Calculated properties

Q: What does ωB97X-D3(BJ) give for the gas-phase reaction Ru(C2H5)Cp(CO)2 + BCl3 → RuCpCl(CO)2 + BCl2CH2CH3?
A: The length of the reacting Ru–C bond in the first reactant is 2.13 Å, the Mayer bond order of the first reactant's reacting ruthenium–carbon bond is 0.91, the atomic charge of Ru in the first reactant from Hirshfeld population analysis is 0.33 e, the separation between the B and Cl atoms of the second reactant's reacting bond is 1.74 Å, the Mayer bond order (MBO) of the reactive B–Cl bond in the second reactant is 1.33 and the Hirshfeld (stockholder) charge of boron in the second reactant is 0.16 e.